Calculated properties

When orthorhombic PtNiAg2Al6 (space group No. 38) is calculated with DFT (r2SCAN), the crystal density is 7.005 g/cc, the mean nearest-neighbor separation is 2.609 angstrom, the lattice parameter a is 4.578 angstrom, the lattice constant b is 4.711 angstrom, the lattice parameter c is 13.88 angstrom and the mean bond length between the Pt site and its 14 nearest neighbours is 2.892 angstrom.

When cubic NaBi2 (space group No. 227) is calculated with DFT (PBEsol), the crystal density is 7.392 g/cc, the mean nearest-neighbor separation is 3.460 angstrom, the lattice parameter a is 9.254 angstrom and the mean bond length between the Na site and its 16 nearest neighbours is 3.879 angstrom.

We ran DFT (PBEsol) on MgZrCoIn (space group P4/nmm) and found that its crystal density is 6.719 g/cc and its mean nearest-neighbor separation is 2.746 angstrom.

When orthorhombic Sr3PtAl2InGe2 (space group No. 38) is calculated with DFT (r2SCAN), the crystal density is 6.021 g/cc, the mean nearest-neighbor separation is 2.903 angstrom, the lattice parameter a is 4.541 angstrom, the lattice constant b is 12.54 angstrom, the lattice parameter c is 7.479 angstrom and the mean bond length between the Ge site and its 9 nearest neighbours is 3.083 angstrom.

We ran DFT (r2SCAN) on Cu6Hf2TiAs6 (space group P-31m) and found that its crystal density is 8.232 g/cc, its mean nearest-neighbor separation is 2.459 angstrom, its lattice parameter a is 6.743 angstrom, its lattice parameter c is 6.329 angstrom and its mean bond length between the Ti site and its 6 nearest neighbours is 2.676 angstrom.

We ran DFT (r2SCAN) on tetragonal Ba2MgMoO6 (space group No. 123) (P4/mmm order with 33% unlike pairs) and found that its crystal density is 6.030 g/cc and its mean nearest-neighbor separation is 2.104 angstrom.

When rhombohedral CrNb2AlC3 (space group No. 160) is calculated with DFT (PBEsol), the crystal density is 6.529 g/cc, the mean nearest-neighbor separation is 2.052 angstrom, the lattice parameter a is 3.229 angstrom, the lattice parameter c is 25.42 angstrom and the mean bond length between the Cr site and its 3 nearest neighbours is 1.865 angstrom.

We ran DFT (r2SCAN) on tetragonal VNi2 (space group No. 139) and found that its crystal density is 8.255 g/cc, its mean nearest-neighbor separation is 2.449 angstrom, its lattice parameter a is 2.982 angstrom, its lattice parameter c is 7.614 angstrom and its mean bond length between the V site and its 10 nearest neighbours is 2.472 angstrom.

When orthorhombic Sr2CaBi2 (space group No. 36) is calculated with DFT (PBEsol), the crystal density is 5.716 g/cc, the mean nearest-neighbor separation is 3.233 angstrom, the lattice parameter a is 5.120 angstrom, the lattice constant b is 18.99 angstrom, the lattice parameter c is 7.570 angstrom and the mean bond length between the Ca site and its 4 nearest neighbours is 3.153 angstrom.

We ran DFT (r2SCAN) on AuLi2 (space group I41/amd) and found that its crystal density is 7.701 g/cc, its mean nearest-neighbor separation is 2.668 angstrom, its lattice parameter a is 3.881 angstrom, its lattice parameter c is 24.15 angstrom and its smallest separation between any gold atom and another atom is 2.701 angstrom.

We ran r2SCAN+D3(BJ) on monoclinic C24Cl16N2 (space group No. 14) and found that its crystal density is 1.982 g/cc, its mean nearest-neighbor separation is 1.505 angstrom, its lattice parameter a is 17.82 angstrom, its lattice constant b is 7.459 angstrom, its lattice parameter c is 11.17 angstrom and its lattice angle β of the conventional cell is 94.42 °.

We ran DFT (PBEsol) on rhombohedral ordered AlAs0.875Sb0.125 (space group No. 146) and found that its crystal density is 4.143 g/cc, its mean nearest-neighbor separation is 2.452 angstrom, its lattice parameter a is 9.915 angstrom, its lattice parameter c is 12.17 angstrom and its mean bond length between the Al site and its 4 nearest neighbours is 2.512 angstrom.

When rhombohedral Ca2AgPt3 (space group No. 166) is calculated with DFT (r2SCAN), the crystal density is 11.12 g/cc, the mean nearest-neighbor separation is 2.879 angstrom, the lattice parameter a is 5.485 angstrom, the lattice parameter c is 13.30 angstrom and the mean bond length between the Ag site and its 6 nearest neighbours is 2.724 angstrom.

When monoclinic MoPt3S8 (space group No. 12) is calculated with r2SCAN+rVV10, the crystal density is 6.887 g/cc, the mean nearest-neighbor separation is 2.394 angstrom, the lattice parameter a is 21.85 angstrom, the lattice constant b is 3.486 angstrom, the lattice parameter c is 6.171 angstrom and the lattice angle β of the conventional cell is 105.8 °.

We ran DFT (r2SCAN) on tetragonal CrCu3 (space group No. 139) and found that its crystal density is 8.150 g/cc, its mean nearest-neighbor separation is 2.577 angstrom, its lattice parameter a is 3.725 angstrom, its lattice parameter c is 7.127 angstrom and its mean bond length between the Cu site and its 12 nearest neighbours is 2.596 angstrom.

When orthorhombic K2VCl3F (space group No. 71) (spins alternating (110) planes) is calculated with DFT (r2SCAN), the crystal density is 2.591 g/cc and the mean nearest-neighbor separation is 2.554 angstrom.

When monoclinic LaY2Co4In2 (space group No. 12) is calculated with DFT (r2SCAN), the crystal density is 6.908 g/cc, the mean nearest-neighbor separation is 2.571 angstrom, the lattice parameter a is 10.29 angstrom, the lattice constant b is 4.256 angstrom, the lattice parameter c is 8.621 angstrom and the lattice angle β of the conventional cell is 95.02 °.

When trigonal Ti2Co3Zn (space group No. 164) is calculated with DFT (r2SCAN), the crystal density is 7.645 g/cc, the mean nearest-neighbor separation is 2.458 angstrom, the lattice parameter a is 4.102 angstrom, the lattice parameter c is 10.08 angstrom and the average first-shell bond length around the Ti site is 2.652 angstrom.

When V2Pt3 (space group Cmcm) is calculated with DFT (r2SCAN), the crystal density is 15.96 g/cc, the mean nearest-neighbor separation is 2.644 angstrom, the lattice parameter a is 13.65 angstrom, the lattice constant b is 4.762 angstrom, the lattice parameter c is 4.401 angstrom and the mean bond length between the Pt site and its 12 nearest neighbours is 2.728 angstrom.

We ran rVV10 on tetragonal BiOI and found that its crystal density is 7.662 g/cc, its mean nearest-neighbor separation is 2.729 angstrom, its lattice parameter a is 4.055 angstrom, its lattice parameter c is 9.274 angstrom and its mean bond length between the Bi site and its 4 nearest neighbours is 2.379 angstrom. In experiments on BiOI (P4/nmm), the density is 7.922 g/cm³ (tetragonal, 298 K) and a = 3.984, c = 9.128 Å (tetragonal).

When tetragonal Li2CaNb2O7 (space group No. 139) is calculated with DFT (r2SCAN), the crystal density is 4.201 g/cc, the mean nearest-neighbor separation is 2.021 angstrom, the lattice parameter a is 3.931 angstrom, the lattice parameter c is 18.00 angstrom and the mean bond length between the Ca site and its 12 nearest neighbours is 2.719 angstrom.

When tetragonal Au4Cu4Ge (space group No. 139) is calculated with DFT (r2SCAN), the crystal density is 13.73 g/cc, the mean nearest-neighbor separation is 2.633 angstrom, the lattice parameter a is 8.436 angstrom, the lattice parameter c is 3.787 angstrom and the mean bond length between the Cu site and its 12 nearest neighbours is 2.731 angstrom.

When MgHg4S5 (space group P3m1) (P3m1 order with 10% unlike pairs) is calculated with hybrid DFT (HSE06), the crystal density is 6.452 g/cc, the mean nearest-neighbor separation is 2.533 angstrom, the lattice parameter a is 4.166 angstrom and the lattice parameter c is 33.80 angstrom.

We ran DFT (r2SCAN) on WCu8 (space group I4/mmm) (remark: doubtful: two programs disagree under PBEsol) and found that its crystal density is 10.56 g/cc.

When BaAu4Sb2 (space group R-3m) is calculated with DFT (r2SCAN), the crystal density is 11.21 g/cc, the mean nearest-neighbor separation is 2.854 angstrom, the lattice parameter a is 4.740 angstrom, the lattice parameter c is 26.69 angstrom and the mean bond length between the Ba site and its 14 nearest neighbours is 3.638 angstrom.

We ran DFT (r2SCAN) on monoclinic KCdFBrCl (space group No. 8) and found that its crystal density is 3.643 g/cc, its mean nearest-neighbor separation is 2.459 angstrom, its lattice parameter a is 14.75 angstrom, its lattice constant b is 8.108 angstrom, its lattice parameter c is 9.849 angstrom and its lattice angle β of the conventional cell is 117.8 °.

When Fe4CoPd3 (space group P4/mmm) is calculated with DFT (PBEsol), the crystal density is 9.863 g/cc, the mean nearest-neighbor separation is 2.561 angstrom, the lattice parameter a is 2.680 angstrom, the lattice parameter c is 14.10 angstrom and the mean bond length between the Pd site and its 12 nearest neighbours is 2.658 angstrom.

When triclinic Si2H7N3O2 (space group No. 2) is calculated with r2SCAN+D3(BJ), the crystal density is 1.542 g/cc, the mean nearest-neighbor separation is 1.293 angstrom, the lattice parameter a is 4.631 angstrom, the lattice constant b is 6.753 angstrom and the mean bond length between the Si site and its 2 nearest neighbours is 1.481 angstrom.

When TaIrAgAl (space group F-43m) is calculated with DFT (r2SCAN), the crystal density is 13.30 g/cc, the mean nearest-neighbor separation is 2.741 angstrom, the lattice parameter a is 6.331 angstrom and the mean bond length between the Ir site and its 8 nearest neighbours is 2.741 angstrom.

We ran hybrid DFT (HSE06) on orthorhombic ordered CdS0.5Se0.25Te0.25 (space group No. 25) and found that its crystal density is 5.220 g/cc and its mean nearest-neighbor separation is 2.625 angstrom.

When rhombohedral ordered Hg0.25Mg0.75Se0.5Te0.5 (space group No. 160) is calculated with DFT (r2SCAN), the crystal density is 4.690 g/cc, the mean nearest-neighbor separation is 2.661 angstrom, the lattice parameter a is 4.415 angstrom, the lattice parameter c is 43.20 angstrom and the mean bond length between the Mg site and its 4 nearest neighbours is 2.690 angstrom.

When monoclinic Cu8Ag3 (space group No. 12) is calculated with DFT (r2SCAN), the crystal density is 9.575 g/cc, the mean nearest-neighbor separation is 2.611 angstrom, the lattice parameter a is 8.453 angstrom, the lattice constant b is 3.673 angstrom, the lattice parameter c is 9.661 angstrom and the lattice angle β of the conventional cell is 105.8 °.